When SrCu2SiS4 in P-421m is calculated with PET-OMat-S (machine-learned potential), the formation energy is -0.6 eV/atom.
We ran vdW-DF-cx on YScC3N6 in Cm (remark: doubtful: it includes the strain energy of another functional's geometry) and found that its formation energy is -0.9 eV/atom.
When Ca2Cu3AlPb4 in P-4m2 is calculated with PET-OMat-S (machine-learned potential), the formation energy is -0.1 eV/atom.
When NiSnPd3Al in P-6m2 is calculated with DFT-PBEsol, the formation energy is -0.5 eV/atom.
We ran DFT-PBEsol on TiAgB in P-3m1 and found that its formation energy is -0.5 eV/atom.
We ran DFT (LDA) on RbPtO6I in P-31c (remark: doubtful: it includes the strain energy of another functional's geometry) and found that its formation energy is -0.9 eV/atom.
When Mg3Zn3Se5Te in P3m1 is calculated with hybrid DFT (HSE06), the formation energy is -1.1 eV/atom.
We ran DFT (r2SCAN) on TaCoNi2Al4 in P4/mmm and found that its formation energy is -0.4 eV/atom.